crystal; space group; case; method; calculated band gap [eV]
Ca2CoTeO6; P21/c; -; PBEsol+DMFT; 2.88
Ba2S2SeTe; Pm, no. 6; -; HSE06+D3; 1.33
AlIn5P6; Pm, no. 6; -; HSE06; 1.75
ordered Cd0.5Zn0.5O (0 1 0); Pna21, no. 33; slab thickness = 6.9 Å; LDA; 0.84
CaIn2Pd; -; (001) slab, thickness ~8 Å, Cd replacing the outermost In atoms; HSE06; 0.00
Cd4HgS2Se3; R3m, no. 160; -; BLYP; 0.25
CsNaS2Zn; C2/c, no. 15; -; HSE06; 3.54
In3MgSr (1 0 0); I-4m2, no. 119; slab thickness = 9.3 Å; HSE06; 0.00
CrIrTiZn (1 1 0); F-43m, no. 216; slab thickness = 10.7 Å; LDA; 0.00
BaCaTe4; P4/nbm; (100) surface, 6.9 Å film; GW (G₀W₀@PBEsol); 2.85
Al6MnSi2 (10-10); P-62m, no. 189; slab thickness = 17.7 Å; HSE12s; 0.00
AgBaMg2Si (1 0 0); I4mm, no. 107; slab thickness = 4.5 Å; HSEsol; 0.00
Pt3Sn2; Pnma; -; r²SCAN; 0.00
CrGeO4; I41md, no. 109; -; r²SCAN; 0.00
Ca2CuNi3Si2 (11-20); P3m1, no. 156; slab thickness = 7.9 Å; HSE12s; 0.00
Ir2PdGa3; P4/mmm; (101) surface, 14.0 Å film; PBEsol; 0.00